Computed values

Formula  Space group  Case  Functional  Result
LiCu2S2  P-3m1  -  r2SCAN meta-GGA  formation energy -0.64 eV per atom
TiNb5C6  C2/m  (10-1) surface  r2SCAN meta-GGA  work function 3.61 eV